Calculations on TmCd<sub>3</sub> [Cmcm] with DFT (r2SCAN) (remark: 4f moments left out) yield a net magnetization of 0.0 μ_B/atom.
Calculations on CsBa<sub>2</sub>Al<sub>2</sub>H<sub>11</sub> [I4/mmm] with DFT (r2SCAN) yield a net magnetization of 0.0 μ_B/atom.
Calculations on KAs4O6Cl [P6/mmm] with rev-vdW-DF2 yield a net magnetization of 0.0 μ_B/atom.
Calculations on Au<sub>2</sub>Se [P4/nmm] with r2SCAN+rVV10 yield a net magnetization of 0.0 μ_B/atom.
With DFT (r2SCAN), we obtain for cubic cesium tin chloride [Pm-3m] a net magnetization of 0.0 μ_B/atom.
Calculations on GaBS<sub>2</sub> [P3m1] with rev-vdW-DF2 yield a net magnetization of 0.0 μ_B/atom.
Calculations on Sr<sub>2</sub>IrH<sub>6</sub> [Fm-3m] with DFT (r2SCAN) yield a net magnetization of 0.0 μ_B/atom.
Calculations on Si<sub>5</sub>B<sub>2</sub>O<sub>13</sub> [P1] with r2SCAN+rVV10 yield a net magnetization of 0.0 μ_B/atom.
Calculations on AgTe<sub>3</sub> [Im-3m] with optB86b-vdW yield a net magnetization of 0.0 μ_B/atom.
Calculations on ZrTeS<sub>2</sub> [P2<sub>1</sub>/m] with r2SCAN+rVV10 yield a net magnetization of 0.0 μ_B/atom.
With DFT (r2SCAN), we obtain for CaCoO3 [Cmcm] (remark: the magnetic order is undecided) a net magnetization of 0.2 μ_B/atom.
With DFT (r2SCAN), we obtain for dibarium nitride (Ba<sub>2</sub>N) [R-3m] a net magnetization of 0.0 μ_B/atom.
Calculations on In<sub>2</sub>AlAsSe<sub>3</sub> [P3m1] with HSE06+D3 yield a net magnetization of 0.0 μ_B/atom.
Calculations on Na<sub>4</sub>CuAgSb<sub>2</sub> [Amm2] with r2SCAN+rVV10 yield a net magnetization of 0.0 μ_B/atom.
Calculations on CdZnSi<sub>2</sub>As<sub>4</sub> [I-4] with r2SCAN+rVV10 yield a net magnetization of 0.0 μ_B/atom.
Calculations on Li<sub>3</sub>Pb<sub>4</sub> [P4/mmm] with DFT (r2SCAN) yield a net magnetization of 0.0 μ_B/atom.